GGA-PBEsol gives the band of the antisymmetric Ru-C stretch of C bonded to O and Ru (mixed with the torsion of OH bonded to Si; one mode per cell) at the reacting site after the step Ru(chd)(CO)3 → Ru(chd)(CO)2* + CO (chd = 1,3-cyclohexadiene) on α-cristobalite SiO2(101) with 4.9 single silanols per nm² (1.6 nm² cell) (remark: such values missed their lab check in r2SCAN+rVV10; the product may have lower forms) a band position (harmonic approximation) of 528 cm-1.